CoNi$_7$Si$_8$ [P-1], Ga in dilute solid solution by DFT (r2SCAN) → Ga solution enthalpy -0.08 eV, solution energy of Ga at the solubility limit 0.21 eV, Ga solute misfit volume ΔV 2.1 Å^3, ΔH$_{sol}$(saturation) − ΔH$_{sol}$(elemental reference) 0.29 eV
MnFe3Si4 [R3], dilute Ga solute by DFT (r2SCAN) → Ga solution enthalpy 0.33 eV, solution energy of Ga at the solubility limit 0.38 eV, Ga solute misfit volume ΔV 4.5 Å^3, ΔH$_{sol}$(saturation) − ΔH$_{sol}$(elemental reference) 0.05 eV
zeta-Fe2N-type W$_2$C, Ga in dilute solid solution by DFT (r2SCAN) → Ga solution enthalpy 1.88 eV, solution energy of Ga at the solubility limit 1.99 eV, Ga solute misfit volume ΔV 0.0 Å^3
FeB-type HfSi, Ga in dilute solid solution by DFT (r2SCAN) → Ga solution enthalpy -0.59 eV, solution energy of Ga at the solubility limit -0.06 eV, Ga solute misfit volume ΔV 2.9 Å^3
MnGe$_2$ [I4/mcm], Ga in dilute solid solution by DFT (r2SCAN) → Ga solution enthalpy -0.14 eV, solution energy of Ga at the solubility limit 0.02 eV, Ga solute misfit volume ΔV 1.0 Å^3, ΔH$_{sol}$(saturation) − ΔH$_{sol}$(elemental reference) 0.16 eV
Co$_6$Si$_2$B [P-62m], Ga in dilute solid solution by DFT (r2SCAN) → Ga solution enthalpy -0.12 eV, solution energy of Ga at the solubility limit 0.26 eV, Ga solute misfit volume ΔV 3.3 Å^3
FeCo$_6$ [C2/m], Ga in dilute solid solution by DFT (r2SCAN) → Ga solution enthalpy -0.31 eV, solution energy of Ga at the solubility limit 0.31 eV, Ga solute misfit volume ΔV 1.6 Å^3